DFT results

With HSEsol+SOC, we obtain for tetragonal Zr4TaC5 (I4/m, No. 87) a volume of 12.2 Å³ per atom. With DFT (r2SCAN), we obtain for monoclinic Si5C2Sn3 (Cm, No. 8) (+2% uniaxial strain parallel to [010]) a volume of 18.9 Å³ per atom.